Simulation summary

Q: What does RPBE give for Mn at the Rh Σ11 (113) symmetric tilt GB with [1-10] tilt axis (fcc) (1 solute atom per 0.84 nm²) (remark: the same calculation in r2SCAN missed its lab check)?
A: The min E_seg vs. substitutional solute in bulk Rh (E_seg < 0: segregation favored) is -0.06 eV.